{"compound": "TS3 (In(OH)2(H2O)-OIn(OH)2(H2O) + H2SO4, In–O cleavage path, In2O3 cluster model, aq.)", "system": "3 further explicit waters, etchant at 1 mol/L, its parts already together, a path on which the metal first binds the new group; at this point: In-O breaks", "method": "ωB97M-V/SMD//B3LYP-D4", "In–O(leaving group) Wiberg bond index": 0.04, "partial charge on the central In from IAO population analysis [e]": 1.59, "charge of the departing O atom in the intrinsic atomic orbital basis [e]": -0.75}